Computed values

monoclinic NaGaSe2O8 [C2/m] | MACE-MPA-0 (machine-learned potential) | lowest q = 0 optical phonon frequency ν_opt (minus sign if imaginary): 61.64 cm⁻¹
tetragonal LaCoP [I41md] | DFT (PBEsol) (remark: without LO-TO splitting) | highest Γ-point phonon frequency: 324 cm⁻¹
hexagonal zinc sulphide, at p = 2 GPa | DFT (r2SCAN) | average lattice thermal conductivity at 300 K: 42.08 W/(m·K) | lattice thermal conductivity perpendicular to the c axis at 300 K: 42.49 W/(m·K) | c-axis component of the lattice thermal conductivity tensor at 300 K: 41.25 W/(m·K) | κl,avg (300 K, no isotope scattering): 47.78 W/(m·K) [experiment: ZnS (cubic, F-43m): thermal conductivity 27 W/(m K) (single crystal, undoped); ZnS (sphalerite, F-43m) at ambient pressure: thermal conductivity 26.6 W/(m K); ZnS (wurtzite, P63mc) at ambient pressure: thermal conductivity 27 W/(m K) (in the basal plane)]
rhombohedral Al7As4Sb3 [R3m] | M11-L | effective mass of electrons: 0.18 m_e
hexagonal Mg2CoAl3 [P63/mmc] | EAM (force field) | bulk modulus: 87 GPa
In2GaP3 [I-4m2], at 2 GPa | DFT (r2SCAN) | V/N: 23.2 A^3/atom
tetragonal Sr3PbS4 [P4/mmm] | DFT (r2SCAN) | density: 4.536 g/cm3 | average nearest-neighbor distance ⟨dNN⟩: 3.004 Å | unit-cell parameter a: 4.260 Å | unit-cell edge length c: 12.07 Å | average nearest-neighbor distance at the 6-coordinate S site: 3.014 Å
hexagonal LaCuSi [P63/mmc] | hybrid DFT (HSE06) | DOS within ~0.2 eV of EF: 0.164 states/eV per atom
BaCaPCl [R3m] | PET-OMat-S+D3(BJ) (machine-learned potential) (remark: without LO-TO splitting) | highest Γ-point phonon frequency: 255 cm⁻¹
rhombohedral Sc2GaAl2N5 [R-3m] | DFT (PBEsol) | elastic constant C13: 89.90 GPa | elastic constant C33: 524.2 GPa | elastic constant C44: 147.3 GPa | VRH Poisson's ratio: 0.215 | longitudinal sound velocity vl (polycrystalline): 9.588 km s⁻¹ | shear sound speed (polycrystalline): 5.775 km s⁻¹
rhombohedral BaBi2O4 [R-3m] | SevenNet-0+D3(BJ) (machine-learned potential) | V/N: 20.7 A^3/atom
rhombohedral InGa5ScSb7 [R3m] | rev-vdW-DF2 (remark: doubtful: it includes the strain energy of another functional's geometry) | ΔEf: -0.13 eV atom⁻¹